{"compound": "InGa4As4Sb", "space_group": "#8", "system": "(010) surface plane, thickness t = 4.1 Å", "method": "LDA", "calculated minimum vertical band gap [eV]": 1.676}
{"compound": "cesium magnesium bromide", "space_group": "#194", "method": "r2SCAN", "calculated E_gap [eV]": 4.94}
{"compound": "FrLi2P", "space_group": "Pmmn", "method": "PET-MAD-S 1.6 (machine-learned potential)", "volume per atom [Å3/atom]": 25.7}
{"compound": "Ni2CuSn4", "space_group": "R-3m", "system": "(10-11) surface, 3.6 Å film", "method": "PBEsol", "WF [eV]": 4.33}
{"compound": "Cs2AgCuBr6", "space_group": "I4/mmm", "system": "(100) surface, 14.8 Å film", "method": "HSE06", "IP [eV]": 6.79}
{"compound": "YFe4Si2", "space_group": "#136", "system": "(100) surface plane, thickness t = 10.5 Å", "method": "MS-B86bl", "WF [eV]": 4.43}
{"compound": "HfPd2In", "space_group": "P4/mmm", "system": "neutral Pd vacancy, 32-atom cell", "method": "PBEsol", "DOS near EF (about ±0.4 eV) [states/eV per atom]": 0.520}
{"compound": "Rb3Bi", "system": "slab cut parallel to the (110) plane, about 10 Å thick, with potassium in place of the outermost rubidium", "method": "vdW-DF3-opt1", "DOS near EF (about ±0.2 eV) [states/eV per atom]": 0.663}
{"compound": "magnesium orthosilicate", "space_group": "#164", "system": "substitutional Ge impurity at the Mg site (GeMg) (site 2 of 2), 1 of 12 replaced", "method": "DSH", "calculated widest band gap in the vicinity of the Fermi level [eV]": 6.131, "calculated E_LUMO − E_HOMO [eV]": 6.131, "experiment": "undoped Mg2SiO4 (forsterite, Pnma): band gap = 8.7 eV (300 K, normal-incidence specular reflectance)"}
{"compound": "SrPbZn2O2S2", "space_group": "#156", "system": "2D form, number of layers: 1", "method": "LDA", "orientationally averaged effective hole mass (harmonic average) [m_e]": 0.376}
{"compound": "Ga5AlN4As2", "space_group": "Cm", "system": "neutral Ga vacancy (site 3 of 5), 36-atom cell, from the pure elements", "method": "TM", "remark": "doubtful: it includes the strain energy of another functional's geometry", "E_form [eV]": 2.69}
{"compound": "digallium pentatelluride", "space_group": "#36", "system": "2D form, layer count 2", "method": "LDA", "remark": "doubtful", "IP [eV]": 4.78}
{"compound": "CoNi2", "space_group": "Immm", "system": "(001) surface, 7.3 Å film", "method": "HISS", "remark": "doubtful: the cells may be in different spin or electronic states, so their differences needn't come from the stated change", "WF [eV]": 4.29}
{"compound": "FeSbS", "space_group": "#14", "method": "PBEsol", "formation energy from the elements [eV atom⁻¹]": -0.51}
{"compound": "YFe2GeP", "space_group": "#107", "system": "neutral antisite Ge on the P sublattice (GeP), 25-site supercell", "method": "SCAN+rVV10", "remark": "doubtful: the average over energy may be far from the value at the Fermi level itself, and can even change the other way", "DOS near EF (about ±0.4 eV) [states/eV per atom]": 0.655}
{"compound": "La2IrIn8", "space_group": "#65", "system": "substitutional Zr impurity at the La site (ZrLa), 1 of 6 replaced", "method": "optB88-vdW", "remark": "doubtful: it includes the strain energy of another functional's geometry", "substitution energy [eV]": 1.47}
{"compound": "Au6CuAl2", "space_group": "#69", "system": "(001) surface plane, thickness t = 18.6 Å", "method": "HSE06", "remark": "doubtful: it includes the strain energy of another functional's geometry", "surface energy γ [J/m^2]": 1.02}
{"compound": "TiIrCoSi", "space_group": "F-43m", "system": "(110) surface, 6.3 Å film", "method": "PBEsol+DMFT", "remark": "not the ground state", "highest long-lived on-site d-electron moment in the paramagnetic (PM) phase [μ_B]": 0.438, "max. instantaneous d moment [μ_B]": 1.562, "quasiparticle mass enhancement": 1.446}
{"compound": "PtAu5", "space_group": "Cmmm", "system": "(010) surface, 11.9 Å film", "method": "HSE06", "remark": "doubtful: the k-mesh, or the interpolation on it, may be too coarse", "WF [eV]": 5.18}
{"compound": "Sc2TaNbGe2", "system": "(001) film, about 15 Å thick, with Zr for the outermost Sc", "method": "PBEsol", "⟨dNN⟩ [angstrom]": 2.767, "height difference Δz between the highest and lowest atoms [angstrom]": 12.22, "distance from a substituted site to the nearest host atom in the film [angstrom]": 2.774}
{"compound": "CaCu3Ge4O12", "space_group": "Im-3", "method": "GAM", "formation energy from the elements [eV atom⁻¹]": -1.18}
{"compound": "Pb2CdS2Se", "space_group": "I4/mmm", "system": "Al substituting for Pb, 1 in 10", "method": "PET-OMat-S (machine-learned potential)", "substitution energy [eV]": -0.40}
{"compound": "Pb3SnSe4", "system": "slab cut parallel to the (110) plane, ~12 Å thick ({100} of the parent cubic lattice), outermost Sn replaced by Cd", "method": "r2SCAN", "conduction band minimum below the vacuum level [eV]": 3.46}
{"compound": "V3Mn2Co", "space_group": "#123", "system": "(110) surface plane, thickness t = 8.1 Å", "method": "optPBE-vdW", "net magnetic moment μ [Bohr magnetons per atom]": 0.06}
{"compound": "InMn2GaO6", "space_group": "#146", "system": "substitutional Si impurity at the Ga site (SiGa), 1 of 4 replaced", "method": "HSE06", "calculated widest band gap in the vicinity of the Fermi level [eV]": 0.224, "calculated E_LUMO − E_HOMO [eV]": 0.000, "total spin moment per cell [μ_B]": 33, "maximum local spin moment [μ_B]": 4.544}
{"compound": "YScCu2O4", "space_group": "P-3m1", "method": "PBEsol", "remark": "without LO-TO splitting", "maximum zone-center phonon frequency (no LO-TO splitting) [1/cm]": 733}
{"compound": "TiCoAs", "space_group": "#62", "system": "(010) surface plane, thickness t = 5.5 Å", "method": "HSE06", "calculated E_gap [eV]": 0.00}
{"compound": "CdHgTe2", "space_group": "#8", "method": "PBEsol", "volume per atom [Å3/atom]": 34.6}
{"compound": "K3Na3Pt3SbTe5", "space_group": "#8", "system": "pair in the middle configuration", "method": "HISS", "calculated widest band gap in the vicinity of the Fermi level [eV]": 0.850, "calculated E_LUMO − E_HOMO [eV]": 0.850, "total spin moment per cell [μ_B]": 2, "maximum local spin moment [μ_B]": 0.289}
{"compound": "Co2NiAg", "space_group": "#139", "system": "(100) surface plane, thickness t = 3.6 Å", "method": "PBEsol+DMFT", "highest long-lived on-site d-electron moment in the paramagnetic (PM) phase [μ_B]": 1.566, "max. instantaneous d moment [μ_B]": 1.839, "quasiparticle mass enhancement": 6.129}
{"compound": "TaW6", "space_group": "#148", "system": "(10-10) surface plane, thickness t = 3.4 Å", "method": "EAM (force field)", "surface energy γ [J/m^2]": 2.84}
{"compound": "Ba2BiNbO6", "space_group": "#146", "system": "neutral Ba monovacancy (VBa) (site 1 of 2), 30-site supercell", "method": "optB88-vdW", "remark": "doubtful", "total spin moment per cell [μ_B]": 0.317, "maximum local spin moment [μ_B]": 0.043}